* FeO (iron(II) oxide) (C2/c, monoclinic): Boltzmann equation in the hybrid HSE06 (remark: without scattering by spins) κ_L anisotropy (max/min) at 300 K from the HSE06 phonon BTE 1.54, smallest eigenvalue of κ_lat (HSE06, phonon BTE, T = 300 K) 6.09 W m⁻¹ K⁻¹, orientationally averaged κ_ph at T = 300 K from the BTE with HSE06 force constants 8.14 W m⁻¹ K⁻¹, κ_l,avg (HSE06, T = 300 K, grain size 20 nm) 4.42 W m⁻¹ K⁻¹ [experimental value: FeO (wustite, Fm-3m): thermal conductivity = 10 W/(m K) (296 K)]
* MgMn5O8 (I-4m2): r2SCAN+rVV10 compression modulus 150 GPa
* ReSeTe (F-43m, cubic): r2SCAN+rVV10 κ_L along a at 300 K (BTE, r2SCAN) 10.71 W m⁻¹ K⁻¹, lattice contribution to the thermal conductivity along b at 300 K (Boltzmann transport, r2SCAN meta-GGA) 10.71 W m⁻¹ K⁻¹, r2SCAN BTE lattice thermal conductivity along c at 300 K 10.71 W m⁻¹ K⁻¹, cutoff MFP giving half of the total lattice thermal conductivity at 300 K by the BTE with the r2SCAN meta-GGA 123.1 nm, isotope-pure κ_ph at T = 300 K, averaged over directions (BTE, r2SCAN) 11.08 W m⁻¹ K⁻¹, r2SCAN BTE 4ph share of heat-carrying phonon scattering at T = 300 K 1.4 %
* Te2BrCl (C2/m), (20-1) surface: r2SCAN+rVV10 specific surface energy 0.14 J/m^2